First-principles data

Formula & System & Method & Remark & Shift of the vacuum level from the unmodified surface, relative to the potential deep in the slab [eV] \\
\hline
initially clean wurtzite ZnO(101̄0) surface after adsorption of 8.9 HBr molecules per nm² & 1.34 nm² cell & r2SCAN+rVV10 & a rebuilt layer, which a real surface needn't reach & 1.34 \\
surface formed by adsorbing HCl on bare rutile TiO₂(110) at an areal density of 0.9 nm⁻² & 1.15 nm² cell & RPBE//r2SCAN+rVV10 & sensitive to the slab's thickness & 0.17 \\
Si(110) terminated with 1 ML H (one per top Si atom) and loaded with 2.4 HF/nm² & 1.25 nm² cell & r2SCAN+rVV10 & a rebuilt layer, which a real surface needn't reach; this method missed its lab check on level shifts & 0.48 \\
4H-SiC(0001), with one H on each top Si atom, after adsorbing 2.0 HCl per nm² & 0.98 nm² cell & r2SCAN+rVV10 & a rebuilt layer, which a real surface needn't reach; on the hexagonally stacked one of this polytype's two terraces; this method missed its lab check on level shifts & 0.19 \\
reconstructed fluorinated monoclinic ZrO₂(1̄11) surface bearing F, after adsorption of 3.0 HF/nm² & 1.33 nm² cell & rev-vdW-DF2//r2SCAN+rVV10 & a rebuilt layer, which a real surface needn't reach & -0.07 \\
germanium (100) surface, initially bare with p(2×2) buckled dimers, after adsorption of 1.6 × 10¹⁴ HCl molecules/cm² & 1.28 nm² cell & rev-vdW-DF2//r2SCAN+rVV10 & r2SCAN+rVV10 missed its lab check on level shifts & 0.55 \\
bixbyite-type Y₂O₃(111) prehydroxylated with 3.1 OH/nm² in bridge sites, after uptake of 1.0 HF/nm² & 1.94 nm² cell & rev-vdW-DF2//r2SCAN+rVV10 & - & -0.08 \\
a rearranged form of amorphous Al2O3 with F, after replacing 3.6 O per nm² by 2 F each & 1.11 nm² cell & rev-vdW-DF2//r2SCAN+rVV10 & a rebuilt layer, which a real surface needn't reach; one patch of a glass that a learned potential made & 0.28 \\